Computed values

MgCdSe2 (Cm) by r2SCAN meta-GGA -> volume 27.5 Å^3/atom